Calculated properties

Q: What does rVV10 give for an isolated sheet of HfZrS₂Te₂ (C2/m, No. 12) (1L nanosheet)?
A: The computed band-gap energy is 0.00 eV.